Computed values

Formula & Space group & Method & Electron effective mass [mₑ] \\
\hline
Sr2AgCl6 & P21/c & r2SCAN+rVV10 & 6.90 \\
In2CrTeO8 & Cmmm & r²SCAN & 18.00 \\
C$_{12}$H$_{22}$CdN$_{4}$O$_{14}$ & P-1 & r2SCAN+rVV10 & 18.00 \\
Ca$_{3}$PbTi$_{4}$O$_{12}$ & Pm & r²SCAN & 1.00 \\
lead thiosilicate & P2$_{1}$/c & r²SCAN & 0.65 \\
Na3La2SmS6 & C2/m & r2SCAN+rVV10 & 0.62 \\
V$_{3}$OF$_{11}$ & P2$_{1}$ & r2SCAN+U+rVV10 & 26.00 \\
InNbF$_{6}$ & R-3m & r²SCAN & 24.00 \\
potassium trifluorostannate(II) & P-1 & r²SCAN & 3.10 \\
Rb$_{3}$Tm$_{3}$NpS$_{8}$ & R-3m & r2SCAN+rVV10 & 3.50 \\
Mg$_{2}$Pt$_{3}$O$_{8}$ & C2/m & r²SCAN & 1.30 \\
CsK$_{2}$TlCl$_{4}$ & P2/m & r2SCAN+rVV10 & 0.76 \\
RbLuSiS$_{4}$ & Pnma & r2SCAN+rVV10 & 0.96 \\
K$_{4}$Mg$_{3}$F$_{10}$ & I4/mmm & r²SCAN & 0.74 \\
lithium manganese hydroxysulfate & P2$_{1}$/c & r2SCAN+U & 0.58 \\
PaOSI & R3m & r2SCAN+rVV10 & 7.50 \\